Computed values

- La2RuPt3As4 (P-4m2), neutral V_{La} center, 30-atom supercell, elemental reference states: rev-vdW-DF2 (remark: doubtful: it includes the strain energy of another functional's geometry) formation energy 4.45 eV
- Pd6CuGa (P4/mmm), neutral C interstitial, 32-atom cell, from the pure elements: HSE06 hybrid DFT (remark: doubtful: it includes the strain energy of another functional's geometry) formation energy 1.56 eV
- SrPtAl6 (P4/mmm), neutral V_{Sr} center, 32-atom supercell, elemental reference states: r2SCAN+SOC (remark: doubtful: it includes the strain energy of another functional's geometry) formation energy 3.08 eV
- MgGaAlO4 (C2/m), neutral V_{Ga} center, 42-atom supercell, elemental reference states: SevenNet-l3i5+D3(BJ) (machine-learned potential) formation energy 7.51 eV
- cuprous hexafluoroantimonate (Fm-3m), neutral V_{F} center, 32-atom supercell, elemental reference states: DFT (PBEsol) formation energy 2.56 eV
- CaScS2 (R-3m), neutral V_{Sc} center, 28-atom supercell, elemental reference states: DFT-LDA (remark: doubtful: it includes the strain energy of another functional's geometry) formation energy 2.38 eV
- CeCr4Mn3O12 (Im-3), neutral Cr vacancy, 40-atom cell, from the pure elements: DFT (PBEsol) (remark: not the ground state) formation energy 2.54 eV
- In4P2AsSb (Cm), neutral V_{In} center (site 2 of 8), 32-atom supercell, elemental reference states: DFT (PBEsol) (remark: doubtful) formation energy 2.73 eV
- Pb6SeTe5 (Pmmm), neutral V_{Pb} center (site 1 of 4), 24-atom supercell, elemental reference states: r2SCAN+rVV10 (remark: doubtful: it includes the strain energy of another functional's geometry) formation energy 2.52 eV
- In2Ga4Te5Se, neutral Se-on-Te antisite (site 5 of 5) in a sheet, 36-atom cell, from the pure elements: SevenNet-l3i5+D3(BJ) (machine-learned potential) formation energy -0.40 eV
- CaMg8Al4 (C2/m), neutral Mg_{Al} center, 26-atom supercell, elemental reference states: DFT-LDA (remark: doubtful: it includes the strain energy of another functional's geometry) formation energy 0.09 eV
- Cs2NbClI5 (I4mm), neutral I vacancy (site 1 of 2), 36-atom cell, from the pure elements: MACE-MPA-0 (machine-learned potential) formation energy 1.21 eV